* aminated monoclinic HfO2(001), with 3.8 bridging NH2 and 3.8 bridging OH per nm², recoil ejection of Hf from the surface, kick along the outward normal to the Hf atom, which has 5 Hf-O and 1 Hf-N bonds to the surface and lies 2.15 Å below the highest atom, 1.06 nm² cell at 0 K: DFT (r2SCAN) (remark: not checked against measurements) E_removal (neutral Hf to infinite separation, unrelaxed) 23.49 eV